First-principles data

| Compound | Symmetry | Theory | Result |
|---|---|---|---|
| Ni₂V₂O₇ | P2₁/c, #14 | r²SCAN+DMFT at 600 K, paramagnetic | largest equal-time local moment along one axis in DMFT 1.89 μB; largest persistent on-site moment along one axis in the paramagnetic DMFT solution 1.83 μB; paramagnetic bandgap Eg calculated with DMFT 3.1 eV |
| Cs3Bi2Cu3S6 | C2/m | r²SCANh | theoretical Eg 1.59 eV |
| TiGeMoO6 | Pmn21 | r²SCAN+U | magnetic moment per atom 0.00 Bohr magnetons per atom |
| InNbWN₄ | Cm, #8 | r2SCAN | formation energy from the elements -0.56 eV atom⁻¹ |